DFT results

When the etch step (*Si)2(*SiF)SnF + HF(g) → (*Si)(*SiF)SnF2 + *SiH (HF breaking the Sn-Si back bond; Sn in place of the reacting Si atom) on Si(100)-(2×1):F with one F per dimer atom (1.18 nm² supercell) is calculated with r2SCAN+rVV10, the length of the new Sn-F bond in the product is 1.92 Å and the length of the new Si-H bond in the product is 1.49 Å.